We ran r2SCAN meta-GGA on copper tin fluoride (CuSnF$_{6}$) [C2/c, #15] and found that its hole effective mass at 2° from [10−1] is 4.7 mₑ, its b-axis hole effective mass is 15 mₑ and its hole effective mass at 25° from the normal to the bc plane is 19 mₑ.
When thallium indium gallium chloride (TlIn$_{2}$GaCl$_{4}$) [P2/m, #10] is calculated with r2SCAN+rVV10, the b-axis hole effective mass is 0.39 mₑ, the hole effective mass at 8° from the normal to the bc plane is 0.40 mₑ and the hole effective mass at 8° from the c axis is 0.41 mₑ.
When cesium silver ruthenium chloride (Cs$_{2}$AgRuCl$_{6}$) [P-3m1, #164] is calculated with r2SCAN+rVV10, the effective hole mass parallel to the ab plane is 3.7 mₑ and the c-axis hole effective mass is 2.6 mₑ.
We ran r2SCAN+rVV10 on RbK₃In₂Cl₆ [#12] and found that its hole effective mass at 27° from the c axis is 11 mₑ, its b-axis hole effective mass is 11 mₑ and its hole effective mass at 14° from [101] is 16 mₑ.
When BaFe2(P2O7)F2 [Pmmn] is calculated with r2SCAN+U, the effective hole mass parallel to a is 28 mₑ.
We ran r2SCAN meta-GGA on potassium strontium platinum oxide (K$_{3}$Sr$_{2}$PtO$_{6}$) [C2/m, #12] and found that its effective mass of holes at 6° to the a-axis is 2.2 mₑ and its hole effective mass m$_{h}$* at 6° from the (001) normal is 14 mₑ.
When barium gadolinium niobate double perovskite [I4/m, #87] is calculated with r2SCAN meta-GGA, the effective hole mass parallel to the ab plane is 1.9 mₑ and the c-axis hole effective mass is 1.2 mₑ.
We ran r2SCAN+rVV10 on NaSmTe2 [R-3m] and found that its effective hole mass parallel to the ab plane is 0.43 mₑ and its c-axis hole effective mass is 1.8 mₑ.
We ran r2SCAN meta-GGA on Sm$_{3}$(BO$_{3}$)S$_{3}$ [P-1, #2] and found that its hole effective mass at 20° from [101] is 0.69 mₑ, its hole effective mass at 31° from [10−1] is 1.2 mₑ and its effective mass of holes at 4° to the b-axis is 2.0 mₑ.
We ran r2SCAN+rVV10 on Sr2CdBiSb [Cmc21] and found that its c-axis hole effective mass is 0.20 mₑ, its effective hole mass parallel to a is 0.58 mₑ and its b-axis hole effective mass is 0.66 mₑ.
We ran r2SCAN+U on magnesium zinc manganese oxide (Mg$_{2}$ZnMnO$_{4}$) [I-42m, #121] and found that its effective hole mass parallel to the ab plane is 2.1 mₑ and its c-axis hole effective mass is 30 mₑ.
We ran r2SCAN meta-GGA on K3SbO4 [P2/c] and found that its b-axis hole effective mass is 3.8 mₑ, its hole effective mass at 3° from [101] is 10 mₑ and its hole effective mass at 11° from [10−1] is 21 mₑ.
When C$_{32}$H$_{20}$N$_{4}$ [P-1, #2] is calculated with r2SCAN+rVV10, the effective mass of holes at 12° to the a-axis is 0.86 mₑ and the hole effective mass m$_{h}$* at 15° from the (001) normal is 4.5 mₑ.
When BaTeO3 [P21] is calculated with r2SCAN meta-GGA, the b-axis hole effective mass is 6.9 mₑ, the effective mass of holes at 2° to the a-axis is 11 mₑ and the hole effective mass m$_{h}$* at 2° from the (001) normal is 22 mₑ.
We ran r2SCAN+U on magnesium titanium vanadium oxide (Mg$_{30}$TiVO$_{32}$) [P4/mmm, #123] and found that its c-axis hole effective mass is 9.6 mₑ.
We ran r2SCAN meta-GGA on SrIrTeO$_{6}$ [P-31c, #163] and found that its effective hole mass parallel to the ab plane is 3.4 mₑ.
When Ba$_{3}$GaS$_{4}$Cl [Pnma, #62] is calculated with r2SCAN+rVV10, the c-axis hole effective mass is 1.3 mₑ, the b-axis hole effective mass is 1.6 mₑ and the effective hole mass parallel to a is 4.1 mₑ.
We ran r2SCAN+rVV10 on C15H9BrClN2O3Re [P-1] and found that its hole effective mass at 7° from [10−1] is 17 mₑ and its hole effective mass at 13° from [1−11] is 40 mₑ.
When scandium metaphosphate (ScP$_{3}$O$_{9}$) [Cc, #9] is calculated with r2SCAN meta-GGA, the effective mass of holes at 13° to the a-axis is 6.1 mₑ, the hole effective mass m$_{h}$* at 13° from the (001) normal is 8.5 mₑ and the b-axis hole effective mass is 37 mₑ.
We ran r2SCAN+U+rVV10 on potassium indium titanium iodide (K$_{2}$InTiI$_{6}$) [P1, #1] and found that its hole effective mass at 16° from [01−1] is 1.2 mₑ, its hole effective mass at 19° from the normal to the bc plane is 2.5 mₑ and its hole effective mass at 10° from [111] is 4.1 mₑ.
We ran r2SCAN meta-GGA on radium actinium iridium oxide (Ra$_{4}$AcIr$_{3}$O$_{12}$) [C2/m, #12] and found that its effective hole mass parallel to a is 1.8 mₑ, its b-axis hole effective mass is 3.6 mₑ and its out-of-plane hole effective mass (⊥ ab) is 29 mₑ.
We ran r2SCAN meta-GGA on rubidium chromium sulfide (RbCrS$_{2}$) [R-3m, #166] and found that its effective hole mass parallel to the ab plane is 1.8 mₑ and its c-axis hole effective mass is 3.9 mₑ.
We ran r2SCAN meta-GGA on lithium dysprosium oxide (LiDyO$_{2}$) [P2$_{1}$/c, #14] and found that its hole effective mass at 5° from [101] is 1.1 mₑ, its b-axis hole effective mass is 1.2 mₑ and its hole effective mass at 4° from [10−1] is 18 mₑ.
We ran r2SCAN meta-GGA on thallium cadmium indium fluoride (TlCd$_{2}$InF$_{8}$) [P2/m, #10] and found that its effective mass of holes at 18° to the a-axis is 0.72 mₑ, its b-axis hole effective mass is 3.0 mₑ and its hole effective mass m$_{h}$* at 18° from the (001) normal is 7.4 mₑ.